rhombohedral AlPdO2 in R-3m; DFT (r2SCAN); lowest zone-center optical phonon frequency (negative if imaginary) 175.0 cm^-1
cubic Ni5Nb in F-43m, at p = 4 GPa; DFT (PBEsol); lowest zone-center optical phonon frequency (negative if imaginary) 99.02 cm^-1
Zn3CoN in P4/mmm, +1% uniaxial strain along [001]; SevenNet-0 (machine-learned potential); lowest zone-center optical phonon frequency (negative if imaginary) -48.66 cm^-1
trigonal Zr3SSe5 in P3m1, at p = 4 GPa; rVV10; lowest zone-center optical phonon frequency (negative if imaginary) 32.22 cm^-1
rhombohedral GaAlPdBa in R3m; PET-MAD-S 1.6 (machine-learned potential); lowest zone-center optical phonon frequency (negative if imaginary) 67.94 cm^-1
orthorhombic Hg6S5Se in C222; PET-OMat-S+D3(BJ) (machine-learned potential); lowest zone-center optical phonon frequency (negative if imaginary) 22.56 cm^-1
rhombohedral Sb2Se2Te in R3m, uniaxially strained by -1.2% along [1-100]; rVV10; lowest zone-center optical phonon frequency (negative if imaginary) 44.02 cm^-1
tetragonal TiAg2BeS4 in I-42m, uniaxially strained by -2% along [100]; hybrid DFT (HSE06); lowest zone-center optical phonon frequency (negative if imaginary) 51.54 cm^-1
LiFeF6 in R-3, on the lattice of LiOsF6; PET-OMat-S (machine-learned potential); lowest zone-center optical phonon frequency (negative if imaginary) 64.13 cm^-1
tetragonal TiCu4Te4 in I-42m; DFT (r2SCAN); lowest zone-center optical phonon frequency (negative if imaginary) 63.63 cm^-1; ⟨ε∞⟩ 11.86; long-wavelength index of refraction (isotropic average) 3.444
alpha-oxygen (O), at p = 3 GPa; sX-LDA; lowest zone-center optical phonon frequency (negative if imaginary) 187.5 cm^-1
tetragonal Cu2AgPt in I4/mmm; PET-MAD-S 1.6 (machine-learned potential); lowest zone-center optical phonon frequency (negative if imaginary) 107.5 cm^-1
cubic AlScYMg in F-43m; DFT-LDA; lowest zone-center optical phonon frequency (negative if imaginary) 188.9 cm^-1
Hf3TaCN3 in Pm-3m; PET-OMAD-S (machine-learned potential); lowest zone-center optical phonon frequency (negative if imaginary) 74.98 cm^-1
Zn2SnSe4 in I-4; DFT-LDA; lowest zone-center optical phonon frequency (negative if imaginary) 70.53 cm^-1
cubic PdGe in P213; DFT (r2SCAN); lowest zone-center optical phonon frequency (negative if imaginary) 62.06 cm^-1